When an untwisted (0°) InSe bilayer with AbbA BccB interlayer registry (with -4% biaxial strain applied, stacking notation starts at the bottom, capitals mark anions) is calculated with HSE06 on r2SCAN+rVV10 geometries (remark: not checked against measurements), the calculated band gap is 2.60 eV.
When the electron-induced loss of a singly charged iodine cation from gas-phase IrI4 leaving neutral IrI3 and 2 free electrons is calculated with B2GP-PLYP-D3(BJ)//ωB97X-D3(BJ) (remark: not checked against measurements; includes a large, rough spin-orbit shift; a ground state's spin is unsure), the thermochemical threshold energy at 0 K is 12.39 eV.
When an O atom (bonded to 2 In and 1 Ga at 1.80 to 2.13 Å) in reduced-density amorphous InGaZnO$_{4}$ (ρ = 4.75 g cm⁻³) (defect-free quenched configuration #1) is calculated with r2SCAN with semicore states (remark: such values missed their lab check; a learned potential made the glass), the quadrupole coupling C_Q of ¹⁷O is 4.12 MHz.
We ran HSE06 on r2SCAN+rVV10 geometries on a free-standing (110) film of 4 cation layers cut from rutile (P42/mnm) TiO2 (2×1 cell, with 1 NH3 taken up on each face per 38 Å² cell) (remark: this method missed its lab check; sensitive to the arrangement of H; the k-mesh can miss a band edge) and found that its ionisation energy (from the bulk band edge, mean of both faces) is 6.29 eV.
When an O atom (bonded to 4 In; 3.60 Å from the defect) at interstitial H (charge +1; as a hydroxyl; nearest metals Ga at 2.5 Å, In at 2.7 Å, Ga at 2.9 Å, Ga at 3.2 Å and In at 3.2 Å) in amorphous In-Ga-O with In:Ga = 3:1 is calculated with LAK on r2SCAN geometries (remark: such values missed their lab check; a learned potential made the glass), the quadrupole coupling C_Q of ¹⁷O is 2.61 MHz.
When dissociation of adsorbed cyclo[CH(SiH$_{3}$)CHCHCHCH] into adsorbed Cp and adsorbed SiH$_{3}$ on Si-terminated C54-TiSi$_{2}$(111) is calculated with rev-vdW-DF2, the Si-C distance in the transition state (breaking bond) is 2.44 Å, the magnitude of the transition state's imaginary frequency (rigid slab) is 126 cm-1, the net Bader charge on the adsorbate in the transition state is -0.35 e and the zero-point correction to the forward barrier is -0.01 eV.
We ran r2SCAN+rVV10 on the reaction Ge-O + H2O → Ge-OH + H-O of one molecule with one Ge-O bond in amorphous GeO2 (at one 1.75 Å bond picked as typical, with the attacked Ge bonded to 4 O, and the leaving O to 2 Ge at an angle of 132° to the bond) (remark: not checked against measurements; a learned potential made the glass; other bonds change too) and found that its energy of the molecule beside the bond before it reacts (relative to the free gas and the empty glass) is -0.66 eV.
When an O atom (bonded to 2 Ga and 1 Zn; to 2 Ga and 2 Zn without the defect; 2.92 Å from the defect) at an O vacancy holding one H (charge +1; as H on metal; the missing O was bonded to 2 Ga and 1 Zn; nearest metals Ga at 1.8 Å, Zn at 2.2 Å, Ga at 2.8 Å, Ga at 3.1 Å and Ga at 3.3 Å) in amorphous Ga-Zn-O with Ga:Zn = 2:1 is calculated with r²SCAN (remark: such values missed their lab check; a learned potential made the glass), the quadrupole coupling C_Q of ¹⁷O is 5.20 MHz and the field-gradient asymmetry η is 0.55.
We ran rev-vdW-DF2 on the reaction WOF4* + Si* → WOF3* + SiF* on Si-terminated tetragonal WSi2(112) (remark: this method missed its lab check) and found that its activation barrier from the separately adsorbed reactants is 0.39 eV.
When C interstitial at the asymmetric 64° (8 -9 1 12)/(3 2 -5 -18) grain boundary in hcp Ru (106 sites prescreened with a machine-learned potential, this one at rank 3 from the most stable, 0.8 solute atoms per square nanometre) is calculated with r2SCAN + Landauer transport (remark: this method missed its lab check on pure metals' clean boundaries), the specific resistance added to the clean boundary's is -0.010 fΩ m², the specific resistance is 0.682 fΩ m², the mean electron reflection probability (incident from the (8 -9 1 12) grain) is 53.1 %, the mean electron reflection probability (incident from the (3 2 -5 -18) grain) is 55.0 % and the Landauer conductance per area is 0.7929 ×10¹⁵ S/m².
We ran r2SCAN ΔSCF on r2SCAN+rVV10 geometries on an N atom (in C6H19HfN4; bonded to 2 C and Hf; one of 2 alike) of the adsorbed product of the step O-Hf(NEtMe)3* + N2H4 → O-Hf(NEtMe)2(NHNH2)* + HNEtMe (earlier: Hf(NEtMe)4 binds at O-H and loses NEtMe as HNEtMe) on α-cristobalite SiO$_{2}$(101) surface with 4.9 single silanol groups per nm² (at a coverage of 0.61/nm²) (remark: its lab check passed, but had no case like this; the product may have lower forms) and found that its core-level N 1s binding energy (from the vacuum level of the adsorbate-free surface, calibrated to one measured line) is 403.02 eV.
When a Ga atom (bonded to 4 O; to 5 O without the defect; 2.30 Å from the defect) at an O vacancy (charge 0; the missing O was bonded to 1 In and 3 Ga; nearest metals In at 1.8 Å, Ga at 2.0 Å, Ga at 2.3 Å, Ga at 2.3 Å and Zn at 3.5 Å) in amorphous In-Ga-Zn-O (In:Ga:Zn = 2:3:1) is calculated with r²SCAN (remark: such values missed their lab check; a learned potential made the glass), the quadrupole coupling C_Q of ⁷¹Ga is 18.3 MHz and the field-gradient asymmetry η is 0.19.